Computed values

gas-phase dissociative electron attachment e⁻ + SnMe3(SiCl3) → SnMe3⁻ + SiCl3; B2GP-PLYP-D3(BJ)//ωB97X-D3(BJ) (remark: not checked against measurements); thermochemical threshold energy at 0 K: 1.51 eV
reaction HfCl3Br(g) + e⁻ → HfCl3⁺(g) + Br⁻(g) + e⁻; ωB97M-V//ωB97X-D3(BJ) (remark: not checked against measurements); thermochemical threshold energy at 0 K: 9.00 eV
gas-phase reaction e + CrOCl4 → CrOCl3 + Cl⁺ + 2e; r2SCAN-D4//ωB97X-D3(BJ) (remark: not checked against measurements); thermochemical threshold energy at 0 K: 13.79 eV
SeI2⁺ formation from gas-phase SeI3 (e⁻ + SeI3 → SeI2⁺ + I + 2e⁻); B2GP-PLYP-D3(BJ)//ωB97X-D3(BJ) (remark: not checked against measurements); thermochemical threshold energy at 0 K: 8.81 eV
gas-phase dissociative electron attachment e⁻ + AlMe2I → AlMeI⁻ + CH3; B2GP-PLYP-D3(BJ)//ωB97X-D3(BJ) (remark: not checked against measurements); thermochemical threshold energy at 0 K: 1.70 eV
gas-phase dissociative ionization e⁻ + BCl(OtBu) → B(OtBu) + Cl⁺ + 2 e⁻; PBE0-D3(BJ)//ωB97X-D3(BJ) (remark: not checked against measurements); thermochemical threshold energy at 0 K: 16.36 eV
gas-phase dissociative ionization e⁻ + ZnCl(Me-amd) → Zn(Me-amd)⁺ + Cl + 2 e⁻, Me-amd: N,N'-dimethylacetamidinato; B2GP-PLYP-D3(BJ)//ωB97X-D3(BJ) (remark: not checked against measurements); thermochemical threshold energy at 0 K: 11.13 eV
the gas-phase dissociative ionization e⁻ + ZrH → Zr⁺ + H + 2 e⁻; CCSD(T)//ωB97X-D3(BJ) (remark: not checked against measurements; a ground state's spin is unsure; an atom's spin-orbit lowering may be too small); thermochemical threshold energy at 0 K: 8.98 eV
gas-phase dissociative electron attachment e⁻ + InMe2(CH2Ph) → InMe(CH2Ph)⁻ + CH3; PBE0-D3(BJ)//ωB97X-D3(BJ) (remark: not checked against measurements); thermochemical threshold energy at 0 K: 0.98 eV
gas-phase electron-impact dissociative ionization e + Mo(OH)4 → Mo(OH)3⁺ + OH + 2e; PBE0-D3(BJ)//ωB97X-D3(BJ) (remark: not checked against measurements; a ground state's spin is unsure); thermochemical threshold energy at 0 K: 11.02 eV
gas-phase reaction e + IrBr(CO) → Ir(CO) + Br⁺ + 2e; PBE0-D3(BJ)//ωB97X-D3(BJ) (remark: not checked against measurements); thermochemical threshold energy at 0 K: 14.73 eV
gas-phase dissociative ionization e⁻ + Si(OH)(OtBu) → Si(OH) + OtBu⁺ (rearranged) + 2 e⁻; ωB97M-V//ωB97X-D3(BJ) (remark: not checked against measurements); thermochemical threshold energy at 0 K: 10.72 eV
gas-phase reaction e + NbFCl → NbF + Cl⁺ + 2e; B2GP-PLYP-D3(BJ)//ωB97X-D3(BJ) (remark: not checked against measurements); thermochemical threshold energy at 0 K: 18.10 eV
the gas-phase dissociative electron attachment e⁻ + GaCl2(OMe) → GaCl(OMe) + Cl⁻; r2SCAN-D4//ωB97X-D3(BJ) (remark: not checked against measurements); thermochemical threshold energy at 0 K: 0.56 eV
gas-phase dissociative ionization e⁻ + TeEtF → TeF + C2H5⁺ + 2 e⁻; r2SCAN-D4//ωB97X-D3(BJ) (remark: not checked against measurements); thermochemical threshold energy at 0 K: 10.34 eV
gas-phase dissociative electron attachment e⁻ + LaHEt2 → LaEt2 + H⁻; r2SCAN-D4//ωB97X-D3(BJ) (remark: not checked against measurements); thermochemical threshold energy at 0 K: 2.22 eV
gas-phase dissociative ionization e⁻ + PMe2(NEt2) → PMe2 + NEt2⁺ (rearranged) + 2 e⁻; r2SCAN-D4//ωB97X-D3(BJ) (remark: not checked against measurements); thermochemical threshold energy at 0 K: 7.82 eV
reaction SiH2FCl(g) + e⁻ → SiH2F⁺(g) + Cl⁻(g) + e⁻; CCSD(T)//ωB97X-D3(BJ) (remark: not checked against measurements); thermochemical threshold energy at 0 K: 9.41 eV
the gas-phase ion-pair formation e⁻ + CF3CHF → CF3CH⁺ (rearranged) + F⁻ + e⁻, parent molecule: 1,2,2,2-tetrafluoroethyl radical; B2GP-PLYP-D3(BJ)//ωB97X-D3(BJ) (remark: not checked against measurements); thermochemical threshold energy at 0 K: 9.41 eV
the gas-phase dissociative electron attachment e⁻ + SiHMe2Cl → SiHMe2 + Cl⁻; ωB97M-V//ωB97X-D3(BJ) (remark: not checked against measurements); thermochemical threshold energy at 0 K: 1.44 eV
gas-phase ion-pair formation e⁻ + Sb(OMe)3 → Sb(OMe)2⁺ + OCH3⁻ + e⁻; CCSD(T)//ωB97X-D3(BJ) (remark: not checked against measurements); thermochemical threshold energy at 0 K: 8.77 eV
gas-phase ion-pair formation e⁻ + IrCp(cod) → IrCp⁻ + cod⁺ + e⁻, cod: 1,5-cyclooctadiene; PBE0-D3(BJ)//ωB97X-D3(BJ) (remark: not checked against measurements); thermochemical threshold energy at 0 K: 12.55 eV
gas-phase dissociative electron attachment e⁻ + SnMe2(CF3) → SnMe(CF3) + CH3⁻; r2SCAN-D4//ωB97X-D3(BJ) (remark: not checked against measurements); thermochemical threshold energy at 0 K: 1.69 eV
the gas-phase dissociative ionization e⁻ + BCl(NH2) → BCl + NH2⁺ + 2 e⁻; PBE0-D3(BJ)//ωB97X-D3(BJ) (remark: not checked against measurements); thermochemical threshold energy at 0 K: 15.41 eV